Relaxed structures from a DFT study of Ge on As's site at the As core of the 90° Shockley partial in GaAs (F-43m)

They can include metastable forms and reference structures, such as a clean host or a free molecule. Learned potentials proposed many of the starting structures, and made any amorphous part.

The defect in the dipole's cell (As287Ga288Ge, charge -3), relaxed in r2SCAN:
576
Lattice="19.6274 -19.6999 0.0151 21.968 19.6999 -0.0305 0 0 16.0337" pbc="T T T"
As 20.44 -16.827 0.039
Ga 22.724 -15.997 0.029
As 15.676 -13.539 0.025
As 22.626 -13.539 0.017
Ga 17.994 -12.717 0.023
As 10.98 -10.251 0.028
As 17.966 -10.253 0.015
Ga 13.311 -9.417 0.006
Ga 20.284 -9.437 0.009
As 20.32 -6.977 0.005
Ga 29.509 -6.19 -0.001
Ga 8.595 -6.115 0.024
Ga 15.698 -6.139 0.004
As 36.222 -3.775 -0.002
As 8.505 -3.658 0.026
Ga 3.817 -2.87 0.035
Ga 18.184 -2.867 -0.002
As 18.527 -0.422 -0.003
As 38.255 -0.434 -0.007
As 35.439 2.807 0.022
As 21.144 2.873 -0.01
Ga 30.618 3.607 0.035
Ga 37.743 3.694 0.013
Ga 16.645 3.757 -0.006
As 30.604 6.103 0.012
As 16.713 6.192 -0.004
As 23.587 6.161 -0.008
Ga 19.007 7 -0.007
Ga 25.922 6.97 -0.005
Ga 32.941 6.954 0.004
As 19.022 9.446 0
As 25.95 9.434 -0.002
Ga 14.433 10.221 0.01
Ga 21.323 10.265 -0.003
Ga 28.276 10.26 0.007
As 14.404 12.652 0.042
As 21.283 12.716 0.003
As 28.247 12.726 -0.001
Ga 16.684 13.491 -0.008
Ga 23.585 13.539 0
As 23.483 15.992 0.005
Ga 18.848 16.803 -0.001
Ga 31.89 -2.954 0.144
As 3.491 -0.417 0.115
Ga 1.162 0.416 0.08
Ga 7.914 0.398 0.067
Ga 13.888 0.622 0.27
Ge 32.422 -0.616 0.63
Ga 11.647 0.613 1.306
As 34.682 -0.596 1.802
Ga 12.177 -6.049 1.949
As 12.24 -3.566 1.857
As 28.74 -0.465 1.901
Ga 24.319 0.42 1.92
As 10.973 2.934 1.897
Ga 8.705 7.014 1.944
As 16.978 -16.827 2.04
Ga 19.277 -15.995 2.038
As 19.166 -13.538 2.025
As 26.047 -13.506 1.992
Ga 14.462 -12.754 2.028
Ga 21.469 -12.719 2.018
As 14.463 -10.265 2.017
As 21.436 -10.263 2.01
As 28.306 -10.258 1.982
Ga 30.617 -9.5 1.99
Ga 9.818 -9.389 2.035
Ga 16.795 -9.437 2.02
Ga 23.737 -9.433 2.005
As 30.607 -7.081 1.99
As 16.835 -6.966 2.022
As 23.765 -6.983 1.999
As 9.828 -6.895 2.023
Ga 19.171 -6.154 2.01
Ga 26.072 -6.17 1.986
As 5.032 -3.673 2.045
As 19.298 -3.693 2.012
As 26.163 -3.718 1.976
Ga 35.1 -2.995 2.02
Ga 21.636 -2.859 1.991
Ga 28.473 -2.922 1.965
Ga 14.682 -2.807 1.981
As 21.959 -0.411 1.979
Ga 17.499 0.415 2.029
Ga 39.272 0.413 2.025
As 4.244 2.87 2.017
As 17.719 2.873 1.999
As 24.641 2.868 1.976
Ga 34.136 3.549 2.014
Ga 20.024 3.703 1.999
Ga 27.026 3.654 1.978
Ga 6.494 3.754 1.97
Ga 13.216 3.825 1.966
As 27.095 6.131 1.991
As 34.098 6.065 2.003
As 13.274 6.241 1.995
As 20.13 6.159 2
Ga 29.444 6.943 2.023
Ga 15.578 6.993 2.002
Ga 22.442 6.985 1.999
As 15.582 9.424 2.012
As 22.474 9.443 2.004
As 29.463 9.434 2.01
Ga 17.869 10.256 2.007
Ga 24.791 10.268 2.004
As 17.824 12.7 2.012
As 24.764 12.728 2.007
Ga 20.111 13.53 2.007
Ga 27.081 13.566 2.01
As 20 15.979 2.009
Ga 22.28 16.814 2.004
As 21.971 19.271 2.018
Ga 32.896 -6.291 2.093
Ga 7.35 -2.793 2.077
As 15.21 -0.397 2.06
Ga 4.673 0.423 2.097
As 31.69 2.771 2.1
As 32.854 -3.881 2.166
As 7.053 -0.338 2.219
Ga 31.032 0.348 2.306
As 11.758 -0.359 3.636
Ga 11.192 -2.748 3.919
Ga 27.642 0.38 3.889
Ga 35.67 0.366 3.933
Ga 9.862 3.803 3.928
As 9.849 6.233 3.939
As 20.437 -16.83 4.041
Ga 22.726 -16.001 4.036
As 15.668 -13.554 4.029
As 22.615 -13.548 4.023
Ga 17.987 -12.729 4.026
Ga 24.905 -12.724 4.011
As 10.981 -10.263 4.032
As 17.964 -10.265 4.019
As 24.861 -10.279 4.006
Ga 27.157 -9.477 3.991
Ga 13.302 -9.391 4.013
Ga 20.282 -9.446 4.013
As 20.319 -6.987 4.009
As 27.152 -7.047 3.992
As 13.321 -6.899 3.989
Ga 29.463 -6.326 3.989
Ga 22.633 -6.157 4
Ga 15.677 -6.11 4.024
Ga 8.675 -6.003 4.036
As 29.449 -3.918 3.961
As 22.748 -3.702 3.991
As 15.774 -3.642 4.032
As 8.704 -3.495 4.042
Ga 3.783 -2.878 4.035
Ga 25.065 -2.879 3.975
Ga 18.157 -2.849 4.015
As 3.448 -0.423 4.038
As 25.33 -0.427 3.963
As 38.079 -0.431 3.973
Ga 1.12 0.411 4.033
Ga 14.056 0.4 4.047
Ga 20.867 0.42 4.018
As 28.152 2.815 4.006
As 35.405 2.832 4.006
As 14.288 2.874 3.955
As 21.158 2.872 3.998
As 7.579 2.997 3.998
Ga 16.584 3.689 3.998
Ga 23.497 3.696 3.988
Ga 37.732 3.679 4.001
As 16.683 6.144 4.006
As 23.602 6.16 3.996
Ga 32.942 6.938 4.013
Ga 12.14 7.022 3.997
Ga 18.983 6.973 4.004
Ga 25.938 6.979 3.996
As 12.13 9.443 3.998
As 19.007 9.425 4.01
As 25.974 9.452 4.002
Ga 14.441 10.2 4.026
Ga 21.308 10.255 4.008
Ga 28.306 10.297 4.01
As 21.267 12.709 4.012
As 28.309 12.783 4.007
Ga 16.677 13.507 4.026
Ga 23.569 13.532 4.008
As 23.456 15.985 4.008
Ga 18.831 16.819 4.008
As 36.209 -3.751 4.055
As 18.517 -0.405 4.073
Ga 30.575 3.621 4.091
As 30.592 6.109 4.057
As 14.419 12.619 4.059
Ga 31.673 -3.045 4.155
Ga 8.084 0.61 4.302
As 31.115 -0.64 4.578
Ga 10.319 0.605 5.336
As 28.858 -0.641 5.737
As 10.948 2.928 5.91
As 16.947 -16.833 6.044
Ga 19.255 -16.009 6.041
As 19.153 -13.549 6.034
As 26.043 -13.507 6.028
Ga 14.498 -12.716 6.034
Ga 21.459 -12.731 6.028
As 21.423 -10.273 6.021
As 28.305 -10.264 5.995
As 14.48 -10.242 6.015
Ga 30.608 -9.479 6.016
Ga 9.821 -9.399 6.038
Ga 16.809 -9.43 6.022
Ga 23.724 -9.448 6.008
As 30.593 -7.059 6.018
As 16.849 -6.968 6.013
As 23.744 -7 6.006
As 9.829 -6.904 6.037
Ga 19.182 -6.155 6.013
Ga 26.051 -6.206 5.997
Ga 12.174 -6.053 6.014
As 26.108 -3.762 5.987
As 5.004 -3.701 6.027
As 19.311 -3.699 6.006
As 12.229 -3.564 6.011
Ga 28.412 -3.041 5.952
Ga 21.649 -2.867 6.002
Ga 35.033 -2.895 6.041
Ga 7.308 -2.812 6.024
As 21.978 -0.42 6.012
As 34.719 -0.444 6.008
Ga 24.301 0.427 5.993
Ga 39.218 0.403 5.997
As 4.235 2.874 6.027
As 17.698 2.867 6.008
As 24.626 2.875 6
Ga 13.237 3.722 5.97
Ga 20.018 3.689 6
Ga 26.993 3.683 5.989
Ga 34.227 3.661 6.045
Ga 6.498 3.754 6.026
As 20.126 6.15 6.005
As 34.149 6.137 6.018
As 13.261 6.169 5.987
As 27.084 6.151 6.008
Ga 8.708 7.002 5.96
Ga 15.559 6.969 6.012
Ga 22.441 6.974 6.001
Ga 29.43 6.969 6.043
As 15.575 9.407 6.031
As 22.471 9.433 6.007
As 29.458 9.45 6.024
Ga 17.863 10.247 6.015
Ga 24.788 10.253 6.006
As 17.823 12.693 6.026
As 24.753 12.712 6.006
Ga 20.105 13.539 6.014
Ga 27.067 13.545 6.004
As 19.996 15.992 6.015
Ga 22.277 16.825 6.012
As 21.966 19.283 6.005
Ga 32.889 -6.274 6.061
As 32.83 -3.859 6.114
Ga 14.639 -2.779 6.059
As 6.76 -0.402 6.102
Ga 4.48 0.41 6.07
Ga 17.323 0.422 6.07
As 31.885 2.832 6.09
As 14.929 -0.328 6.199
Ga 32.377 0.41 6.335
As 10.206 -0.386 7.642
Ga 10.815 -2.774 7.918
As 25.501 -0.428 7.93
Ga 27.913 0.389 7.872
Ga 9.875 3.776 7.928
As 20.428 -16.832 8.046
Ga 22.714 -16.004 8.04
As 15.671 -13.546 8.043
As 22.617 -13.548 8.031
Ga 17.988 -12.722 8.041
Ga 24.897 -12.69 8.019
As 10.982 -10.262 8.047
As 17.963 -10.257 8.032
As 24.863 -10.251 8.015
Ga 27.165 -9.456 7.999
Ga 13.312 -9.422 8.024
Ga 20.281 -9.439 8.026
As 20.318 -6.979 8.023
As 27.168 -7.022 8.005
As 13.352 -6.945 7.997
Ga 22.636 -6.155 8.015
Ga 29.468 -6.242 8.018
Ga 8.596 -6.116 8.041
Ga 15.7 -6.141 8.021
As 29.482 -3.819 7.993
As 8.506 -3.659 8.043
As 15.829 -3.684 8.014
As 22.758 -3.696 8.011
As 36.183 -3.732 8.044
Ga 3.811 -2.868 8.043
Ga 18.188 -2.868 8.016
Ga 25.083 -2.868 7.998
As 18.531 -0.424 8.015
As 38.161 -0.43 8.026
Ga 20.855 0.42 7.999
As 28.195 2.839 7.967
As 35.425 2.804 8.04
As 7.633 2.88 8.006
As 21.145 2.87 8.008
As 14.363 3.004 8.006
Ga 23.483 3.7 8.004
Ga 37.727 3.684 8.03
Ga 16.646 3.756 8.013
As 30.605 6.096 8.038
As 9.843 6.209 7.96
As 16.714 6.189 8.016
As 23.588 6.158 8.01
Ga 32.947 6.938 8.032
Ga 12.141 6.992 7.988
Ga 19.007 7 8.01
Ga 25.922 6.968 8.014
As 12.134 9.419 7.994
As 19.023 9.446 8.016
As 25.951 9.432 8.016
Ga 14.429 10.23 8.03
Ga 21.322 10.269 8.011
Ga 28.276 10.261 8.028
As 21.28 12.72 8.013
As 28.247 12.726 8.017
Ga 16.662 13.527 8.02
Ga 23.582 13.543 8.012
As 23.478 15.996 8.009
Ga 18.818 16.817 8.018
Ga 31.747 -2.992 8.117
As 3.465 -0.416 8.109
Ga 35.791 0.321 8.097
Ga 1.123 0.409 8.057
Ga 7.916 0.399 8.081
Ga 30.609 3.599 8.072
As 14.392 12.663 8.064
Ga 13.888 0.623 8.287
As 32.242 -0.683 8.44
Ga 11.646 0.614 9.323
As 12.24 -3.567 9.873
Ga 24.338 0.415 9.946
As 10.973 2.935 9.914
As 19.166 -13.54 10.041
As 26.047 -13.506 10.008
Ga 21.468 -12.722 10.034
As 14.464 -10.268 10.036
As 21.434 -10.265 10.028
As 28.309 -10.254 9.999
Ga 30.62 -9.489 10.01
Ga 16.796 -9.437 10.038
Ga 23.735 -9.436 10.023
As 30.61 -7.069 10.008
As 16.837 -6.966 10.039
As 23.76 -6.986 10.019
As 9.829 -6.898 10.04
Ga 19.173 -6.153 10.029
Ga 26.067 -6.176 10.01
Ga 12.177 -6.051 9.966
As 19.302 -3.693 10.032
As 26.156 -3.725 10.006
Ga 21.642 -2.859 10.014
Ga 28.464 -2.932 10.002
Ga 14.682 -2.808 9.997
As 28.759 -0.481 9.958
As 21.971 -0.411 9.999
Ga 17.498 0.413 10.044
Ga 39.29 0.409 10.018
As 4.239 2.87 10.028
As 17.719 2.871 10.017
As 24.645 2.866 9.996
Ga 20.024 3.702 10.015
Ga 27.029 3.651 10.002
Ga 6.492 3.754 9.984
Ga 13.215 3.827 9.984
As 34.105 6.049 10.031
As 27.096 6.129 10.01
As 13.273 6.244 10.013
As 20.13 6.158 10.015
Ga 29.447 6.938 10.047
Ga 8.705 7.018 9.961
Ga 15.577 6.997 10.018
Ga 22.442 6.987 10.014
As 15.581 9.429 10.027
As 22.474 9.445 10.017
As 29.464 9.43 10.029
Ga 17.868 10.263 10.018
Ga 24.79 10.27 10.018
As 17.824 12.706 10.019
As 24.762 12.731 10.019
Ga 20.111 13.534 10.016
Ga 27.079 13.57 10.025
As 20.002 15.98 10.011
Ga 22.28 16.814 10.01
As 21.985 19.271 10.016
As 16.973 -16.83 10.055
Ga 19.27 -15.998 10.051
Ga 14.465 -12.758 10.05
Ga 9.819 -9.394 10.052
Ga 32.887 -6.224 10.098
As 32.854 -3.803 10.142
As 5.028 -3.67 10.055
Ga 7.347 -2.791 10.09
Ga 35.092 -2.833 10.062
As 15.209 -0.398 10.076
As 34.655 -0.444 10.103
Ga 4.66 0.422 10.096
As 31.727 2.73 10.105
Ga 34.177 3.525 10.061
As 7.044 -0.337 10.228
Ga 31.081 0.31 10.293
As 11.756 -0.359 11.652
Ga 11.19 -2.748 11.934
Ga 27.661 0.378 11.932
Ga 35.962 0.369 11.946
Ga 9.86 3.806 11.944
As 15.687 -13.54 12.049
As 22.619 -13.546 12.039
Ga 17.999 -12.718 12.044
Ga 24.909 -12.721 12.027
As 10.981 -10.265 12.05
As 17.972 -10.257 12.038
As 24.867 -10.274 12.023
Ga 27.163 -9.469 12.008
Ga 13.302 -9.391 12.03
Ga 20.288 -9.44 12.032
As 20.324 -6.983 12.028
As 27.163 -7.038 12.012
As 13.321 -6.899 12.006
Ga 29.474 -6.307 12.009
Ga 22.637 -6.153 12.022
Ga 15.676 -6.109 12.041
As 29.481 -3.898 11.991
As 22.756 -3.699 12.016
As 36.235 -3.739 12.036
As 15.774 -3.642 12.048
Ga 3.784 -2.878 12.048
Ga 25.075 -2.879 12.009
Ga 18.156 -2.848 12.032
As 3.46 -0.422 12.048
As 25.347 -0.427 11.992
Ga 1.139 0.415 12.035
Ga 20.864 0.421 12.031
As 28.163 2.813 12.026
As 14.287 2.873 11.971
As 21.157 2.873 12.014
As 7.577 2.999 12.014
Ga 16.583 3.69 12.013
Ga 23.496 3.698 12.004
Ga 37.749 3.697 12.027
As 16.683 6.144 12.02
As 9.85 6.237 11.957
As 23.601 6.162 12.011
Ga 32.946 6.934 12.03
Ga 12.141 7.028 12.014
Ga 18.983 6.972 12.017
Ga 25.936 6.981 12.01
As 19.009 9.424 12.018
As 12.133 9.451 12.016
As 25.973 9.455 12.017
Ga 14.44 10.224 12.034
Ga 21.309 10.256 12.021
Ga 28.305 10.3 12.025
As 21.27 12.708 12.021
As 28.307 12.786 12.021
Ga 16.687 13.523 12.03
Ga 23.57 13.533 12.021
As 23.458 15.986 12.018
Ga 18.868 16.815 12.029
As 20.436 -16.828 12.055
Ga 22.725 -16 12.051
Ga 8.673 -6.002 12.05
As 8.701 -3.493 12.056
As 18.515 -0.405 12.088
As 38.29 -0.43 12.062
Ga 14.054 0.399 12.063
As 35.456 2.823 12.059
Ga 30.603 3.583 12.102
As 30.603 6.084 12.068
As 14.421 12.647 12.055
Ga 31.715 -3.024 12.171
Ga 8.077 0.611 12.315
As 31.273 -0.616 12.644
Ga 10.314 0.604 13.349
As 28.933 -0.605 13.761
As 10.945 2.927 13.925
As 26.046 -13.503 14.045
Ga 14.505 -12.708 14.048
Ga 21.47 -12.722 14.046
As 21.433 -10.265 14.038
As 28.312 -10.256 14.012
As 14.483 -10.235 14.032
Ga 30.614 -9.466 14.034
Ga 16.812 -9.425 14.039
Ga 23.735 -9.438 14.026
As 16.85 -6.964 14.031
As 23.759 -6.989 14.025
As 30.611 -7.043 14.035
Ga 19.182 -6.153 14.03
Ga 26.068 -6.189 14.018
Ga 12.172 -6.052 14.029
As 5.001 -3.699 14.044
As 19.308 -3.697 14.023
As 26.149 -3.745 14.013
As 12.227 -3.563 14.026
Ga 28.46 -2.996 13.981
Ga 21.645 -2.865 14.02
Ga 35.091 -2.905 14.03
Ga 7.306 -2.812 14.04
As 21.969 -0.418 14.026
As 34.876 -0.448 13.954
Ga 24.288 0.432 14.003
Ga 39.375 0.425 14.046
As 4.234 2.876 14.045
As 17.697 2.868 14.023
As 24.627 2.879 14.014
Ga 13.236 3.721 13.985
Ga 20.017 3.691 14.015
Ga 26.996 3.689 14.001
Ga 6.497 3.756 14.043
As 34.156 6.149 14.039
As 13.261 6.168 14.002
As 20.125 6.151 14.02
As 27.084 6.156 14.021
Ga 8.711 7.008 13.978
Ga 15.558 6.973 14.024
Ga 22.44 6.976 14.016
Ga 29.434 6.963 14.047
As 15.574 9.413 14.037
As 22.47 9.434 14.023
As 29.459 9.447 14.034
Ga 17.868 10.241 14.024
Ga 24.787 10.255 14.022
As 17.835 12.683 14.025
As 24.752 12.714 14.023
Ga 20.119 13.529 14.032
Ga 27.066 13.547 14.02
As 20.021 15.978 14.034
Ga 22.3 16.82 14.034
As 16.974 -16.827 14.07
Ga 19.273 -15.998 14.065
As 19.166 -13.539 14.053
Ga 9.819 -9.395 14.051
As 9.827 -6.901 14.052
Ga 32.911 -6.263 14.074
As 32.878 -3.849 14.13
Ga 14.637 -2.778 14.074
As 6.759 -0.401 14.12
Ga 4.477 0.412 14.09
Ga 17.321 0.423 14.085
As 31.921 2.816 14.108
Ga 34.252 3.677 14.053
As 22.071 19.284 14.051
As 14.928 -0.328 14.214
Ga 32.602 0.422 14.435
As 10.204 -0.385 15.657
Ga 10.814 -2.773 15.935
As 25.477 -0.421 15.94
Ga 27.883 0.4 15.855
Ga 9.874 3.775 15.945
Ga 24.906 -12.678 16.037
As 24.878 -10.236 16.032
Ga 27.183 -9.433 16.016
As 27.203 -6.991 16.022
As 13.351 -6.942 16.013
Ga 22.638 -6.152 16.03
As 29.583 -3.75 16.016
As 15.825 -3.682 16.03
As 22.759 -3.694 16.024
Ga 25.082 -2.862 16.006
Ga 35.931 0.348 15.974
Ga 20.847 0.423 16.012
As 28.196 2.847 15.978
As 7.632 2.88 16.023
As 14.363 3.003 16.022
Ga 23.482 3.703 16.017
As 9.844 6.208 15.976
Ga 12.141 6.989 16.003
As 12.136 9.417 16.009
